1. (111) face of bare aluminum, ordered monolayer of the carboxylic acid C5H10O2 (R-COOH → RCOO* + ½ H2, R = butyl), packing density 4.15 molecules/nm², 2 per supercell: BEEF-vdW on rev-vdW-DF2 geometries (remark: this kind of calculation missed its lab check; such changes were mostly too negative; a thicker slab binds a little more weakly) Φ_coated − Φ_uncoated -1.56 eV
2. ZrCl4 + CH3C(O)OH → Zr(CH3C(O)O)Cl3 + HCl (protonolysis, gas phase): ωB97M-V//ωB97X-D3(BJ) Eckart tunnelling correction κ for the highest-energy TS at 100 °C 1, Eckart tunnelling correction κ for the highest-energy TS at 200 °C 1, Eckart tunnelling correction κ for the highest-energy TS at 300 °C 1, Eckart tunnelling correction κ for the highest-energy TS at 400 °C 1